transition-state theory on rev-vdW-DF2//r2SCAN+rVV10 run on a-Al₂O₃ (7.2 OH/nm²), reaction O-H* + MoO2Cl2 → O-MoO2Cl* + HCl at a full inhibitor layer of benzotriazole (bound by benzotriazole + OH* → C6H4N3* + H2O; 3.6 per nm²), lateral cell area 1.11 nm², under 10 Pa of gas (remark: not checked against measurements; one patch of a glass that a learned potential made; the slab has a lower form; with estimated vibrations) finished: log10(r_net / s⁻¹) per site at 250 °C, competing reactions neglected = -12.1, log10(r_net / s⁻¹) per site at 400 °C, competing reactions neglected = -9.7, log10(r_net / s⁻¹) per site at 550 °C, competing reactions neglected = -8.1
transition-state theory on rev-vdW-DF2//r2SCAN+rVV10 run on β-Si₃N₄(0001) surface with OH and NH densities of 6.0 and 6.0 nm⁻², respectively, reaction N-H* + butanal → N-(butanal·H)*, lateral cell area 1.50 nm², under 10 Pa of gas (remark: this method missed its lab check on sticking probabilities; a lower path may exist; the product can fall back, so it assumes a further step that takes 1 s; the slab has a lower form; with estimated vibrations) finished: log10(r_net / s⁻¹) per site at 150 °C, competing reactions neglected = -27.1, log10(r_net / s⁻¹) per site at 250 °C, competing reactions neglected = -24.7, log10(r_net / s⁻¹) per site at 350 °C, competing reactions neglected = -23.1, log10(r_net / s⁻¹) per site at 450 °C, competing reactions neglected = -21.9
transition-state theory on HSE06-D3(BJ)//r2SCAN+rVV10 run on amorphous SiO2 with 4.1 OH per nm², reaction [CH3O3S]* + Hf(NMe2)4 → NMe2* + [CH3O3S]Hf(NMe2)3 (Hf(NMe2)4 = tetrakis(dimethylamido)hafnium) at a full inhibitor layer of methanesulfonic acid (bound by MeSO3H + OH* → CH3SO3* + H2O; 3.4 per nm²), 1.45 nm² cell, gas at 10 Pa (remark: not checked against measurements; an unconfirmed saddle; one patch of a glass that a learned potential made; the separated products may be too high; the slab has a lower form; with estimated vibrations) finished: log10(r_net / s⁻¹) per site at 150 °C, competing reactions neglected = -5.9, log10(r_net / s⁻¹) per site at 250 °C, competing reactions neglected = -5.8, log10(r_net / s⁻¹) per site at 350 °C, competing reactions neglected = -5.7
transition-state theory on optB88-vdW//r2SCAN+rVV10 run on clean ruthenium (0001) surface, reaction Ru(EtCp)2 → C14H17Ru* + H* (by C-H scission; Ru(EtCp)2 = bis(ethylcyclopentadienyl)ruthenium) at a full inhibitor layer of trimethylamine (bound by NMe3 → C3H8N* + ½ H2; 3.2 per nm²), less one molecule per cell,, lateral cell area 1.57 nm², under 10 Pa of gas (remark: not checked against measurements; assumes that the H is carried off; with estimated vibrations) finished: log10(r_net / s⁻¹) per site at 150 °C, competing reactions neglected = 4.2, log10(r_net / s⁻¹) per site at 250 °C, competing reactions neglected = 4.1, log10(r_net / s⁻¹) per site at 350 °C, competing reactions neglected = 3.9
transition-state theory on optB88-vdW//r2SCAN+rVV10 run on clean tungsten (110) surface, reaction Ru(EtCp)2 → C14H17Ru* + H* (by C-H scission; Ru(EtCp)2 = bis(ethylcyclopentadienyl)ruthenium) at a full inhibitor layer of acetylacetone (enol) (bound by Hacac → C5H7O2* + ½ H2; 2.7 per nm²), less one molecule per cell,, lateral cell area 1.48 nm², under 10 Pa of gas (remark: not checked against measurements; a spectator ligand has slipped on or left its metal; assumes that the H is carried off; with estimated vibrations) finished: log10(r_net / s⁻¹) per site at 150 °C, competing reactions neglected = 4.2, log10(r_net / s⁻¹) per site at 250 °C, competing reactions neglected = 4.1, log10(r_net / s⁻¹) per site at 350 °C, competing reactions neglected = 4.1
transition-state theory on HSE06-D3(BJ)//r2SCAN+rVV10 run on a-HfO₂ (6.7 OH/nm²), reaction O-H* + HfCpCl3 → O-Hf(C5H5)Cl2* + HCl (HfCpCl3 = trichloro(cyclopentadienyl)hafnium) at a full inhibitor layer of (dimethylamino)trimethylsilane (bound by SiMe3(NMe2) + H* → SiC3H9* + C2H7N; 2.5 per nm²), lateral cell area 1.19 nm², under 10 Pa of gas (remark: not checked against measurements; from a constrained structure, not a true saddle; one patch of a glass that a learned potential made; with estimated vibrations) finished: log10(r_net / s⁻¹) per site at 150 °C, competing reactions neglected = -11.0, log10(r_net / s⁻¹) per site at 250 °C, competing reactions neglected = -9.5, log10(r_net / s⁻¹) per site at 350 °C, competing reactions neglected = -8.4
transition-state theory on rev-vdW-DF2//r2SCAN+rVV10 run on clean copper (111) surface, reaction Hf(NEtMe)4 → C12H31HfN4* + H* (by C-H scission; Hf(NEtMe)4 = tetrakis(ethylmethylamido)hafnium) at a full inhibitor layer of acetylacetone (enol) (bound by Hacac → C5H7O2* + ½ H2; 2.7 per nm²), less one molecule per cell,, lateral cell area 1.48 nm², under 10 Pa of gas (remark: not checked against measurements; a product has no bond to the surface, and might desorb; assumes that the H is carried off; from a constrained structure, not a true saddle; the inhibitors move aside, over an unknown barrier; with estimated vibrations) finished: log10(r_net / s⁻¹) per site at 150 °C, competing reactions neglected = -5.1, log10(r_net / s⁻¹) per site at 250 °C, competing reactions neglected = -4.9, log10(r_net / s⁻¹) per site at 350 °C, competing reactions neglected = -4.8
transition-state theory on optB88-vdW//r2SCAN+rVV10 run on clean TiN(100), reaction aniline → C6H6N* + H* (by C-H scission, with the H going to the surface's N), lateral cell area 1.16 nm², under 10 Pa of gas (remark: r2SCAN+rVV10 missed its lab check on sticking probabilities; the product can fall back, so it assumes a further step that takes 1 s; with estimated vibrations) finished: log10(r_net / s⁻¹) per site at 150 °C, competing reactions neglected = -15.9, log10(r_net / s⁻¹) per site at 250 °C, competing reactions neglected = -14.5, log10(r_net / s⁻¹) per site at 350 °C, competing reactions neglected = -14.4, log10(r_net / s⁻¹) per site at 450 °C, competing reactions neglected = -14.3